At the hybrid DFT (HSE06) level, a pair made of a N-on-O substitution and a N-on-O substitution (NO–NO) in hafnium(IV) silicate (I4$_{1}$/amd) (minimum-energy configuration at every charge state) (remark: the pair may not be bound; not checked against measurements) shows an Ω$_{rel}$ for q = -2 with E$_{F}$ at the valence-band maximum of 7.2 Å3, a relaxation volume in charge state -2 with the Fermi level at the conduction band minimum of -0.7 Å3, a change in formation energy per unit tensile biaxial strain in the (001) plane for charge state -2 with the Fermi level at the valence band maximum of -98 meV/% and a strain sensitivity of the charged-state formation energy at the VBM, q = -2, uniaxial tensile stress along [100], signed per unit tensile strain of -46 meV/%.
According to DD-r2SCAN, a pair made of a F interstitial and a Be-on-Si substitution ($\mathrm{F_{i}}$–$\mathrm{Be_{Si}}$) in 4H-carborundum (minimum-energy configuration at every charge state) (remark: not checked against measurements) has a defect relaxation volume for q = 0 of 8.9 Å3, a rate of change of formation energy with (001) in-plane biaxial tensile strain at charge 0 of -128 meV/%, a strain sensitivity of the defect formation energy under [100] uniaxial tensile stress, signed minimum over orientations (q = 0) of -70 meV/% and a strain derivative of the defect formation energy for uniaxial stress along [100] (tensile strain positive), charge state 0, maximum over defect orientations of -13 meV/%.
According to hybrid DFT (HSE06), a pair made of a vacant N site and a Be-on-Al substitution (VN–BeAl) in wurtzite aluminium nitride (P6$_{3}$mc) (minimum-energy configuration at every charge state) (remark: not checked against measurements) has an Ω$_{rel}$ for q = +1 with E$_{F}$ at the valence-band maximum of -1.1 Å3, a relaxation volume in charge state +1 with the Fermi level at the conduction band minimum of 5.9 Å3, a change in formation energy per unit tensile biaxial strain in the (001) plane for charge state +1 with the Fermi level at the valence band maximum of 91 meV/%, a lowest slope of formation energy vs. tensile strain among defect orientations, uniaxial stress along [100], charge +1, Fermi level at the valence band maximum of 14 meV/% and an upper limit over orientations of the formation energy vs. tensile strain slope, uniaxial stress along [100], charge +1, Fermi energy at the valence band edge of 69 meV/%.
At the hybrid DFT (HSE06) level, a pair made of a Nb-on-Zr substitution and a La-on-Zr substitution (NbZr–LaZr) in monoclinic zirconium(IV) oxide (minimum-energy configuration at every charge state) (remark: the pair may not be bound; not checked against measurements) shows an Ω$_{rel}$ for q = -2 with E$_{F}$ at the valence-band maximum of 14.5 Å3 and a relaxation volume in charge state -2 with the Fermi level at the conduction band minimum of 15.6 Å3.
According to DD-r2SCAN, N on O's site next to a vacancy of O in ZrSiO4 (I41/amd) (in its lowest form at each charge) (remark: the spin is unsure; the pair may not be bound; not checked against measurements) has an Ω$_{rel}$ for q = -3 with E$_{F}$ at the valence-band maximum of 6.3 Å3, a relaxation volume in charge state -3 with the Fermi level at the conduction band minimum of -6.6 Å3, a change in formation energy per unit tensile biaxial strain in the (001) plane for charge state -3 with the Fermi level at the valence band maximum of -19 meV/%, a lowest slope of formation energy vs. tensile strain among defect orientations, uniaxial stress along [100], charge -3, Fermi level at the valence band maximum of -24 meV/% and an upper limit over orientations of the formation energy vs. tensile strain slope, uniaxial stress along [100], charge -3, Fermi energy at the valence band edge of 6 meV/%.
At the DFT (r2SCAN) level, F at a vacancy trap site in hafnium metal (P6$_{3}$/mmc) (nearest neighbors of F: 3 Hf) (remark: rough, from a coarse k-mesh) shows a relaxation volume ΔV$_{rel}$ of -2.4 Å3.
According to hybrid DFT (HSE06), Mg on C's site next to O on C's site in C (Fd-3m) (in its lowest form at each charge) (remark: the spin is unsure) has a defect relaxation volume for q = 0 of 11.9 Å3, a lowest (most negative or least positive) strain derivative of the formation energy among defect orientations, (001) biaxial tension, q = 0 of -683 meV/%, an upper bound over defect orientations of the formation energy change per unit tensile biaxial strain in the (001) plane, defect charge 0 of -486 meV/%, a strain sensitivity of the defect formation energy under [110] uniaxial tensile stress, signed minimum over orientations (q = 0) of -361 meV/% and a strain derivative of the defect formation energy for uniaxial stress along [110] (tensile strain positive), charge state 0, maximum over defect orientations of -199 meV/%.
According to hybrid DFT (HSE06), Al on Si's site next to C on N's site in β-Si3N4 (P63/m) (in its lowest form at each charge) (remark: the pair may not be bound; not checked against measurements) has an Ω$_{rel}$ for q = -1 with E$_{F}$ at the valence-band maximum of 8.4 Å3 and a relaxation volume in charge state -1 with the Fermi level at the conduction band minimum of 6.2 Å3.
At the DFT (r2SCAN) level, Ar at a vacancy trap site in elemental ruthenium (P6$_{3}$/mmc) (nearest neighbors of Ar: 12 Ru) (remark: rough, from a coarse k-mesh) shows a relaxation volume ΔV$_{rel}$ of 7.1 Å3.
According to DD-r2SCAN, a Ru-on-In substitution (RuIn) in zinc-blende indium monophosphide (minimum-energy configuration at every charge state) has an Ω$_{rel}$ for q = +1 with E$_{F}$ at the valence-band maximum of -15.8 Å3, a relaxation volume in charge state +1 with the Fermi level at the conduction band minimum of -1.7 Å3, a change in formation energy per unit tensile biaxial strain in the (001) plane for charge state +1 with the Fermi level at the valence band maximum of 64 meV/% and a strain sensitivity of the charged-state formation energy at the VBM, q = +1, uniaxial tensile stress along [110], signed per unit tensile strain of 32 meV/%.
At the hybrid DFT (HSE06) level, a pair made of a vacant Ca site and a Sn-on-Ca substitution (VCa–SnCa) in calcium difluoride (Fm$\bar{3}$m) (ground-state configuration along the migration path) (remark: a rival form or path lies close; not checked against measurements) shows a defect relaxation volume for q = 0 of 2.3 Å3.
According to DFT (r2SCAN), a pair made of a Zr-on-Sc substitution and a Mg-on-Sc substitution (ZrSc–MgSc) in bixbyite scandium sesquioxide (minimum-energy configuration at every charge state) (remark: not checked against measurements) has a defect relaxation volume for q = 0 of 0.1 Å3, a lowest (most negative or least positive) strain derivative of the formation energy among defect orientations, (001) biaxial tension, q = 0 of -2 meV/%, an upper bound over defect orientations of the formation energy change per unit tensile biaxial strain in the (001) plane, defect charge 0 of 0 meV/%, a strain sensitivity of the defect formation energy under [110] uniaxial tensile stress, signed minimum over orientations (q = 0) of -6 meV/% and a strain derivative of the defect formation energy for uniaxial stress along [110] (tensile strain positive), charge state 0, maximum over defect orientations of 3 meV/%.